Task: estimate the r²SCAN result for the (101) surface of Zr2Fe in I4/mcm (4.2 Å film).
Answer: surface energy σ 1.79 J/m²

Task: estimate the GGA-PBEsol result for the (11-20) surface of Ca2N in R-3m (5.3 Å film).
Answer: surface energy σ 0.95 J/m²